Computed values

1. AlIr3FeLi (space group #174), neutral v_{Fe} defect: r²SCAN change in total supercell magnetisation on introducing a vacancy -3.49 Bohr magnetons
2. Ga2Y4N (space group #139), neutral v_{N} defect: r²SCAN change in total supercell magnetisation on introducing a vacancy 0.00 Bohr magnetons
3. LiPr4CuO8 (space group Cmmm), neutral O vacancy: r²SCAN (remark: unsure; 4f moments left out) change in total supercell magnetisation on introducing a vacancy 0.00 Bohr magnetons
4. CdTi4As6O24 (space group #148), neutral v_{O} defect: r²SCAN change in total supercell magnetisation on introducing a vacancy 0.00 Bohr magnetons
5. Ta3Ti2CoO12 (space group #65), neutral v_{O} defect: r²SCAN change in total supercell magnetisation on introducing a vacancy 0.18 Bohr magnetons
6. GaCaN (space group #129), neutral v_{N} defect: r²SCAN change in total supercell magnetisation on introducing a vacancy 0.00 Bohr magnetons
7. KCaAu2As2 (space group P-3m1), neutral Ca vacancy: r²SCAN change in total supercell magnetisation on introducing a vacancy 0.00 Bohr magnetons
8. O3-ScNaO2 (space group #166), neutral v_{Sc} defect: r²SCAN change in total supercell magnetisation on introducing a vacancy 3 Bohr magnetons
9. CaY2Co2Si3O12 (space group I41/acd), neutral O vacancy: r2SCANh change in total supercell magnetisation on introducing a vacancy 0.00 Bohr magnetons
10. RuMg2Si2 (space group #12), neutral v_{Mg} defect: r²SCAN change in total supercell magnetisation on introducing a vacancy 0.00 Bohr magnetons
11. Zn5P2Se2 (space group #115), neutral v_{Zn} defect: r2SCAN+rVV10 change in total supercell magnetisation on introducing a vacancy 0.00 Bohr magnetons
12. Hf2Ta4Rh5Ir2Sb7 (space group P1), neutral Rh vacancy: r²SCAN change in total supercell magnetisation on introducing a vacancy 1 Bohr magnetons
13. V4HfO6 (space group #62), neutral Va_{V} defect: r2SCAN+U change in total supercell magnetisation on introducing a vacancy 1.03 Bohr magnetons
14. TlZnO(AsO4) (space group Pnnm), neutral Zn vacancy: r²SCAN change in total supercell magnetisation on introducing a vacancy 0.00 Bohr magnetons
15. Mn2Ni11O13 (space group #2), neutral v_{Ni} defect: r2SCAN+U change in total supercell magnetisation on introducing a vacancy 0.00 Bohr magnetons
16. ZrMgLi2O4 (space group #44), neutral v_{O} defect: r²SCAN change in total supercell magnetisation on introducing a vacancy 0.00 Bohr magnetons
17. AgSrBa2AsTe2 (space group #194), neutral v_{Te} defect: r2SCAN+rVV10 change in total supercell magnetisation on introducing a vacancy 0.96 Bohr magnetons
18. AlZr2N MAX phase, neutral v_{N} defect: r²SCAN change in total supercell magnetisation on introducing a vacancy 0.00 Bohr magnetons
19. AlLi13Si2Te4 (space group #115), neutral v_{Te} defect: r2SCAN+rVV10 change in total supercell magnetisation on introducing a vacancy 0.00 Bohr magnetons
20. Ca5Sn2 (space group Cccm), neutral Ca vacancy: r²SCAN change in total supercell magnetisation on introducing a vacancy 0.00 Bohr magnetons
21. RuNiHf2Sb2 (space group #122), neutral v_{Ni} defect: r²SCAN change in total supercell magnetisation on introducing a vacancy 0.00 Bohr magnetons
22. WMgYNaO6 (space group #4), neutral v_{O} defect: r2SCAN+U change in total supercell magnetisation on introducing a vacancy 0.00 Bohr magnetons
23. Ga3VO7 (space group R3m), neutral O vacancy: r²SCAN change in total supercell magnetisation on introducing a vacancy 0.00 Bohr magnetons
24. HfCoY2O6 (space group #14), neutral v_{O} defect: r2SCAN+U+rVV10 change in total supercell magnetisation on introducing a vacancy 0.00 Bohr magnetons
25. permingeatite (Cu3SbSe4), neutral v_{Sb} defect: r2SCAN+rVV10 change in total supercell magnetisation on introducing a vacancy 0.00 Bohr magnetons
26. CuKS (space group #62), neutral v_{Cu} defect: r²SCAN change in total supercell magnetisation on introducing a vacancy 0.62 Bohr magnetons
27. Cs2HgSe (space group Fm-3m), neutral Se vacancy: r2SCAN+rVV10 change in total supercell magnetisation on introducing a vacancy 0.00 Bohr magnetons
28. YVO4 (space group I41/amd), neutral O vacancy: r2SCAN+rVV10 change in total supercell magnetisation on introducing a vacancy 0.00 Bohr magnetons
29. SnHgCu2Se3S (space group #8), neutral v_{Cu} defect: r²SCAN change in total supercell magnetisation on introducing a vacancy 0.00 Bohr magnetons
30. MnAc3Si5 (space group #189), neutral v_{Mn} defect: r²SCAN change in total supercell magnetisation on introducing a vacancy -3.13 Bohr magnetons
31. MnSrSiO5 (space group #2), neutral v_{O} defect: r²SCAN change in total supercell magnetisation on introducing a vacancy 0.00 Bohr magnetons
32. Al4Ni5Si4 (space group #215), neutral v_{Ni} defect: r²SCAN change in total supercell magnetisation on introducing a vacancy 0.00 Bohr magnetons